First-principles data

| compound | space group | system | method | principal component of the electric field gradient at the chromium nucleus [10²¹ V/m²] | Cr quadrupolar asymmetry parameter η_Q | quadrupole coupling of ⁵³Cr [MHz] | quadrupole resonance frequency of ⁵³Cr [MHz] |
|---|---|---|---|---|---|---|---|
| lanthanum copper chromium oxide La₈Cu₇CrO₂₄ | Pm3̄m, No. 221 | element: Cr | r2SCAN+U | -8.14 | 0.00 | 29.51 | 14.76 |